Calculations on the reaction MoO2Cl2* + H* → MoO2Cl* + HCl* on Si-terminated hexagonal MoSi2(10-11) with rev-vdW-DF2 (remark: the saddle is only one stage's, and another may be higher; DFT didn't follow the whole path) yield a r(Mo···Cl) of the scissile bond in the transition structure of 3.28 angstrom, a transition-state Cl–H distance for the bond being formed of 1.32 angstrom, a magnitude of the TS imaginary frequency with the slab atoms held fixed of 62 1/cm, a q_Bader(ads) at the TS of -1.97 e and an E_ZPE(TS) − E_ZPE(IS) of -0.01 eV. Calculations on the reaction MoOCl4* → MoOCl3* + Cl* on Mo(110) precovered with 7.1 CH3 per nm² (1.12 nm² cell) with rev-vdW-DF2 (remark: the barrier may be too high, as the path starts above the reactants' lowest state; the layer rearranges into a higher form than its reference, and a lower one may exist) yield a r(Mo···Cl) of the scissile bond in the transition structure of 2.87 angstrom, a magnitude of the TS imaginary frequency with the slab atoms held fixed of 73 1/cm, a q_Bader(ads) at the TS of -2.23 e and an E_ZPE(TS) − E_ZPE(IS) of -0.01 eV. Calculations on the reaction MoO2(NH2)Cl* → MoO2(NH2)* + Cl* on Mo/N-terminated β-Mo2N(001) with rev-vdW-DF2 (remark: the program warned about an electronic state) yield a r(Mo···Cl) of the scissile bond in the transition structure of 3.40 angstrom, a magnitude of the TS imaginary frequency with the slab atoms held fixed of 79 1/cm, a q_Bader(ads) at the TS of -1.54 e and an E_ZPE(TS) − E_ZPE(IS) of -0.02 eV. With rev-vdW-DF2, we obtain for the MoCl4 + SiI3 → MoCl3 + SiClI3 reaction with all species adsorbed on Si-terminated Mo3Si(110) a r(Mo···Cl) of the scissile bond in the transition structure of 3.03 angstrom, a transition-state Cl–Si distance for the bond being formed of 2.52 angstrom, a magnitude of the TS imaginary frequency with the slab atoms held fixed of 63 1/cm, a q_Bader(ads) at the TS of -1.32 e and an E_ZPE(TS) − E_ZPE(IS) of -0.01 eV.